Calculations on ordered Cd0.8Zn0.2Se [I-4] with r²SCAN+rVV10 yield a modulus of elasticity in shear of 17 GPa and a tensile modulus of 46 GPa.
Calculations on CaCu3Ga2 [P6/mmm] with r2SCAN meta-GGA yield a modulus of elasticity in shear of 45 GPa and a tensile modulus of 117 GPa.
With r²SCAN+U, we obtain for GdCu2O4 [C2/c] a modulus of elasticity in shear of 67 GPa and a tensile modulus of 178 GPa.
Calculations on Y6IrSe5 [C2/m] with r²SCAN+rVV10 yield a modulus of elasticity in shear of 43 GPa and a tensile modulus of 107 GPa.
Calculations on BaHf4N6 [Cmcm] with r²SCAN+rVV10 yield a modulus of elasticity in shear of 114 GPa and a tensile modulus of 286 GPa.
With r²SCAN+rVV10, we obtain for Li3LaBi2 [P-3m1] a modulus of elasticity in shear of 30 GPa and a tensile modulus of 72 GPa.
With r2SCAN meta-GGA, we obtain for olivine-type CaYGaO4 a modulus of elasticity in shear of 60 GPa and a tensile modulus of 156 GPa.
With r2SCAN meta-GGA, we obtain for NbRu3C [Pm-3m] a modulus of elasticity in shear of 158 GPa and a tensile modulus of 403 GPa.
Calculations on moncheite (PtTe2) with r²SCAN+D4 yield a modulus of elasticity in shear of 34 GPa and a tensile modulus of 84 GPa.
With r2SCAN meta-GGA, we obtain for NbMoB2 [Amm2] a modulus of elasticity in shear of 202 GPa and a tensile modulus of 494 GPa.
Calculations on LiAlSe2 [I-42d] with r2SCAN meta-GGA yield a modulus of elasticity in shear of 20 GPa and a tensile modulus of 51 GPa.
Calculations on ZnBe2S3 [Fdd2] with r2SCAN meta-GGA yield a modulus of elasticity in shear of 55 GPa and a tensile modulus of 138 GPa.
With DFT (PBEsol), we obtain for Ca3Pd2Ga2 [Pbcm] a modulus of elasticity in shear of 27 GPa and a tensile modulus of 70 GPa.
Calculations on Ba2TaNb4O9 [P4/mmm] with r2SCAN meta-GGA yield a modulus of elasticity in shear of 117 GPa and a tensile modulus of 293 GPa.
With r²SCAN+U, we obtain for NiNb2O4(SO3)2 [P-1] a modulus of elasticity in shear of 42 GPa and a tensile modulus of 105 GPa.
Calculations on Cs2SnTe2Se [C2/m] with r²SCAN+rVV10 yield a modulus of elasticity in shear of 5 GPa and a tensile modulus of 14 GPa.
With r2SCAN meta-GGA, we obtain for ZnIn2SnP4 [I-4] a modulus of elasticity in shear of 39 GPa and a tensile modulus of 98 GPa.
Calculations on Mn5Co3 [Cmmm] with r2SCAN meta-GGA yield a modulus of elasticity in shear of 99 GPa and a tensile modulus of 241 GPa.
Calculations on FeGaGe [Fddd] with r2SCAN meta-GGA yield a modulus of elasticity in shear of 57 GPa and a tensile modulus of 139 GPa.
With r2SCAN meta-GGA, we obtain for ScPb [I4_1/amd] a modulus of elasticity in shear of 43 GPa and a tensile modulus of 107 GPa.
With r2SCAN meta-GGA, we obtain for Mn(SeO3)2 [P2_1/c] a modulus of elasticity in shear of 29 GPa and a tensile modulus of 70 GPa.
Calculations on CdAlSbTe [Pmn21] with r2SCAN meta-GGA yield a modulus of elasticity in shear of 22 GPa and a tensile modulus of 56 GPa.
Calculations on ReRu3 [P63/mmc] with r2SCAN meta-GGA yield a modulus of elasticity in shear of 218 GPa and a tensile modulus of 544 GPa.
Calculations on DyZn5 [P6/mmm] with r2SCAN meta-GGA yield a modulus of elasticity in shear of 57 GPa and a tensile modulus of 142 GPa.